DFT results

r2SCAN+D3(BJ) run on S1 Se5 V1 Zr2 (P3m1, no. 156) finished: net moment = 0.1 μB/atom
HSE06 run on Hg1 Mn4 O5 (I4/m, no. 87), FM state finished: net moment = 2.0 μB/atom
PBEsol run on Co5 Ir2 Ru3 (P3m1, no. 156) (remark: doubtful) finished: net moment = 0.8 μB/atom
HISS run on Al2 Co3 Cu2 Pt1 (Pmmm, no. 47) finished: net moment = 0.7 μB/atom